Calculated properties

r2SCAN+rVV10 predicts that RbPaAs2 (space group R-3m) has a formation energy of -1.0 eV per atom. r2SCAN gives Y$_4$Si$_3$S$_{12}$ (space group #14) a formation energy of -1.6 eV per atom. r2SCAN+U predicts that La$_3$Cu$_2$AmO$_8$ (space group #99) has a formation energy of -2.9 eV per atom. r2SCAN predicts that KCuFeSe$_2$ (space group #119) has a formation energy of -0.7 eV per atom. r2SCAN gives Mg$_3$Ag$_2$Ga$_3$ (space group #63) a formation energy of -0.1 eV per atom. r2SCAN gives TaCrPt$_{14}$ (space group #123) a formation energy of -0.3 eV per atom. r2SCAN gives LaPd$_2$Al$_{10}$ (space group #69) a formation energy of -0.4 eV per atom. r2SCAN predicts that NaLi$_2$BO$_3$ (space group #14) has a formation energy of -2.3 eV per atom. r2SCAN gives TiW6Cr (space group P4/mmm) a formation energy of 0.0 eV per atom. r2SCAN+U+rVV10 predicts that TlCu2MnCl8 (space group P-1) has a formation energy of -0.9 eV per atom. r2SCAN+U predicts that CuPuF$_6$ (space group #2) has a formation energy of -3.0 eV per atom. r2SCAN predicts that Ca$_3$Mg$_7$Al$_2$ (space group #166) has a formation energy of -0.1 eV per atom. r2SCAN predicts that AcGeIrO$_6$ (space group #163) has a formation energy of -2.0 eV per atom. r2SCAN predicts that KSrBO$_3$ (space group #194) has a formation energy of -2.7 eV per atom. r2SCAN+rVV10 predicts that FrPaCl$_6$ (space group #166) has a formation energy of -2.3 eV per atom. r2SCAN gives LiPd$_5$Tl$_2$ (space group #139) a formation energy of -0.3 eV per atom. r2SCAN gives Sr$_2$Rh (space group #225) a formation energy of -0.1 eV per atom. r2SCAN+rVV10 predicts that FrBeCl$_3$ (space group #12) has a formation energy of -2.0 eV per atom. r2SCAN+rVV10 gives CsAgMnSe$_2$ (space group #119) a formation energy of -0.9 eV per atom. r2SCAN gives Sr$_2$Pt$_3$ZnSb$_4$ (space group #115) a formation energy of -0.8 eV per atom. r2SCAN+rVV10 gives RbTlBr$_2$ (space group #123) a formation energy of -1.5 eV per atom. r2SCAN predicts that Y$_2$Co$_{15}$Cu$_2$ (space group #166) has a formation energy of -0.1 eV per atom. r2SCAN predicts that Mg$_6$Pd$_3$Ga (space group #36) has a formation energy of -0.5 eV per atom. r2SCAN predicts that Ca$_2$Pt$_2$Cd (space group #71) has a formation energy of -0.9 eV per atom. r2SCAN predicts that Na4YPu3S8 (space group R-3m) has a formation energy of -2.0 eV per atom. r2SCAN gives LaNi2Zn5 (space group Immm) a formation energy of -0.3 eV per atom. r2SCAN predicts that MgCo$_2$In$_5$ (space group #84) has a formation energy of -0.1 eV per atom. r2SCAN gives La$_2$Rh$_4$AlSi$_3$ (space group #115) a formation energy of -1.1 eV per atom. r2SCAN predicts that Ra$_2$GdBiO$_6$ (space group #148) has a formation energy of -2.6 eV per atom. r2SCAN predicts that WNi$_2$Pt$_6$ (space group #12) has a formation energy of -0.2 eV per atom. r2SCAN gives SrPd4As2 (space group Cmmm) a formation energy of -0.7 eV per atom. r2SCAN gives Ti$_3$PdPt$_2$ (space group #65) a formation energy of -0.8 eV per atom.